{"compound": "Ge-doped Cu Σ5 (310)[001] symmetric tilt grain boundary (fcc)", "system": "X_Cu substitutional at the GB, distance to GB plane 2.7 Å, one X atom per 0.81 nm²", "method": "r2SCAN", "remark": "this method missed its lab check", "solute segregation energy, referenced to a substitutional site in bulk Cu (negative values favour segregation) [eV]": -0.09}